- TiNbCu4 in Amm2, (110) surface, 5.7 Å film: WC vacuum work function 3.61 eV